First-principles data

According to r²SCAN, RbK2Mg2F7 (space group I4/mmm) has a theoretical band-gap energy of 7.7 eV. According to HSE06, Te2Se (space group P6_3/mmc, no. 194) has a theoretical band-gap energy of 0.0 eV. At the HSE06 level, Ba3FeO5 (space group Fmmm, no. 69) shows a theoretical band-gap energy of 0.9 eV. According to HSE06, CuMg14ZnO16 (space group P4/mmm, no. 123) has a theoretical band-gap energy of 3.1 eV. Experimentally, Ag2S (P21/c) has a band gap of 0.9 eV (300 K). At the HSE06 level, Ag2S (space group Ama2) shows a theoretical band-gap energy of 1.4 eV. At the r²SCAN level, La3Ir2Cu2Ge4 (space group Immm, no. 71) shows a theoretical band-gap energy of 0.0 eV. According to HSE06, Ca2YSbO6 (space group R-3) has a theoretical band-gap energy of 5.8 eV. According to r²SCAN, Hf3VRu2 (space group P4/mmm) has a theoretical band-gap energy of 0.0 eV. According to r2SCAN+rVV10, NdH2Br (space group R-3m, no. 166) (remark: 4f levels left out) has a theoretical band-gap energy of 2.1 eV. According to HSE06, K2GeF4 (space group Cmcm) has a theoretical band-gap energy of 3.4 eV. At the r2SCAN+rVV10 level, SrMgSn2Se4 (space group P2/m, no. 10) shows a theoretical band-gap energy of 0.6 eV. At the HSE06 level, Na3Cd2SbS6 (space group C2/m) shows a theoretical band-gap energy of 1.6 eV.